Calculated properties

BEEF-vdW on rev-vdW-DF2 geometries run on bare Cu(111), ordered monolayer of the thiol C12H23F3S (R-SH → RS* + ½ H2, R = 12,12,12-trifluorododecyl) (remark: this kind of calculation missed its lab check; without the metal adatoms that real thiolates bind) finished: most stable coverage by energy per molecule (among 3.04, 3.64 and 4.55) = 4.55 molecules/nm²
r2SCAN+rVV10 on rev-vdW-DF2 geometries run on clean monoclinic HfO2(001), ordered monolayer of the thiol C18H38S (R-SH → RS* + H*, R = octadecyl, H* on a surface anion) (remark: this kind of calculation missed its lab check; at one density or more, includes a rearrangement of the surface) finished: preferred areal density based on per-molecule energy (2.53 versus 3.79) = 3.79 molecules/nm²